{"formula": "ordered GaP₀.₈As₀.₂", "sg": "I4̄, No. 82", "xc": "GGA-PBEsol", "εs": 13.1}
{"formula": "BaCoNiAs2", "sg": "I-4m2", "xc": "DFT-LDA", "remark": "doubtful", "maximum spin magnetic moment on a single atom [μB]": 0.303}
{"formula": "CuInO₂", "sg": "P6̄m2, No. 187", "xc": "GGA-PBEsol", "remark": "doubtful", "density of electronic states g(E) within roughly 0.2 eV on either side of the Fermi level [states/eV per atom]": 0.468}
{"formula": "SnPbSTe", "sg": "Pmn2₁, No. 31", "case": "-1% biaxial strain in the (010) plane", "xc": "GW (G0W0 from PBE)", "computed minimum vertical band gap [eV]": 0.798}
{"formula": "PbGe₂SiO₈", "sg": "P3m1, No. 156", "xc": "GGA-PBEsol", "effective mass of electrons [m_0]": 0.41}
{"formula": "ordered AlP₀.₂As₀.₆Sb₀.₂", "sg": "Imm2, No. 44", "case": "+2.4% biaxial strain in the (001) plane", "xc": "GGA-PBE", "a [Å]": 4.191, "lattice parameter b [Å]": 4.192, "lattice constant c [Å]": 28.20, "ρ [g/cc]": 3.435, "mean distance to the closest neighbouring atom [Å]": 2.508, "minimum first-shell coordination distance d_min of P [Å]": 2.452}
{"formula": "ordered CdS₀.₇₅Se₀.₂₅", "sg": "Cm, No. 8", "case": "-3% biaxial strain in the (001) plane", "xc": "GGA-PBE", "a [Å]": 15.20, "lattice parameter b [Å]": 4.119, "lattice constant c [Å]": 7.482, "ρ [g/cc]": 4.938, "mean distance to the closest neighbouring atom [Å]": 2.560, "minimum first-shell coordination distance d_min of S [Å]": 2.543}
{"formula": "Na₂V₃S₆Te", "sg": "P6̄2m, No. 189", "case": "+2.25% shear strain between [0001] and [1-100]", "xc": "LAK", "computed energy band gap [eV]": 0.00}
{"formula": "ordered Sn₀.₂Si₀.₈C", "sg": "P3m1, No. 156", "case": "-1.2% biaxial strain in the (0001) plane", "xc": "GGA-PBE", "(0001) out-of-plane strain [%]": 0.286}
{"formula": "ScLaBiFeO₆", "sg": "R3, No. 146", "case": "+1.5% uniaxial strain along [0001]", "xc": "r2SCAN meta-GGA", "remark": "not the ground state", "maximum spin magnetic moment on a single atom [μB]": 3.850, "E(ε) − E(0) [meV per atom]": 1.037, "uniaxial tensile stress (negative in compression) [GPa]": 1.722}
{"formula": "Ca₂InTaO₆", "sg": "I4/m, No. 87", "case": "on the lattice of Sr2InTaO6", "xc": "HSE06@PBE", "computed minimum vertical band gap [eV]": 5.540}
{"formula": "PbZnTe₂", "sg": "R3̄m, No. 166", "xc": "DFT-LDA", "computed energy band gap [eV]": 0.00}
{"formula": "BaMnAu2", "sg": "P4/mmm", "xc": "GGA-PBEsol", "computed energy band gap [eV]": 0.00}
{"formula": "Nb2TiRe", "sg": "P2/m", "xc": "PW91", "volume per atom [Å3/atom]": 16.7}
{"formula": "ordered HfS₁.₅Se₀.₅", "sg": "P3m1, No. 156", "case": "+3.38% shear strain between [0001] and [11-20]", "xc": "DFT-LDA", "directionally averaged hole effective mass (harmonic mean) [m_0]": 0.285}
{"formula": "ordered W₀.₅Mo₀.₅O₃", "sg": "P2₁, No. 4", "xc": "GGA-PBE", "computed minimum vertical band gap [eV]": 1.199}
{"formula": "Zn2SeTe", "sg": "R3m", "xc": "SevenNet-l3i5 (machine-learned potential)", "volume per atom [Å3/atom]": 26.6}
{"formula": "Ti3Zn", "sg": "Pmm2", "case": "+1.5% biaxial strain in the (001) plane", "xc": "GGA-PBE", "density of electronic states g(E) within roughly 0.2 eV on either side of the Fermi level [states/eV per atom]": 1.119, "mean Fermi velocity ⟨vF⟩ [10⁵ m/s]": 1.391, "E(ε) − E(0) [meV per atom]": 3.580, "⟨σ∥⟩ (tension positive) [GPa]": 2.751}
{"formula": "NbW", "sg": "R3̄m, No. 166", "xc": "PET-OMAD-S (machine-learned potential)", "volume per atom [Å3/atom]": 17.0}
{"formula": "Cs3ZnCl5", "sg": "I4/mcm", "case": "-3% uniaxial strain along [110]", "xc": "GGA-PBEsol", "mean strain normal to the load axis [%]": 0.782}
{"formula": "Sn2SSe", "case": "sheet", "xc": "optB88-vdW", "remark": "doubtful: the k-points may have missed a band edge, or a crossing of bands", "computed minimum vertical band gap [eV]": 1.144}
{"formula": "GeBi₂SeTe₃", "sg": "Imm2, No. 44", "xc": "GGA-PBEsol", "lowest zone-center optical phonon frequency (negative if imaginary) [cm^-1]": -57.23}
{"formula": "PtTaVS₆", "case": "two-dimensional (2D) nanosheet", "xc": "HSE06 hybrid DFT", "net magnetic moment μ [Bohr magnetons per atom]": 0.22}
{"formula": "ordered Hf₀.₅Zr₀.₅O₂", "sg": "Cmmm, No. 65", "xc": "GGA-PBE", "formation enthalpy [eV atom⁻¹]": -3.43}
{"formula": "CSi₂", "sg": "Cm, No. 8", "xc": "r2SCAN meta-GGA", "computed energy band gap [eV]": 0.00}
{"formula": "CoPtNi₂Si₄", "sg": "Pm, No. 6", "xc": "GGA-PBEsol", "formation enthalpy [eV atom⁻¹]": -0.63}
{"formula": "BiLaO₃", "sg": "R3c, No. 161", "case": "at 5 GPa", "xc": "GGA-PBEsol", "B0 [GPa]": 100}
{"formula": "ordered Mg₀.₇₅Zn₀.₂₅S", "sg": "Cmmm, No. 65", "xc": "GGA-PBE", "volume per atom [Å3/atom]": 17.6}
{"formula": "TiSiC2", "sg": "P3m1", "xc": "GW (G0W0 from PBE)", "computed minimum vertical band gap [eV]": 1.764}
{"formula": "ScGe₂SbTe₅", "sg": "P3m1, No. 156", "case": "-1.5% biaxial strain in the (0001) plane", "xc": "rev-vdW-DF2", "remark": "doubtful", "effective mass of electrons [m_0]": 0.57}
{"formula": "Si5Ge7", "sg": "Cm", "case": "at 3 GPa", "xc": "HSE06@PBE", "computed energy band gap [eV]": 0.78}
{"formula": "VMn₂Hf", "sg": "Fm3̄m, No. 225", "xc": "BLYP", "remark": "doubtful", "computed energy band gap [eV]": 0.00}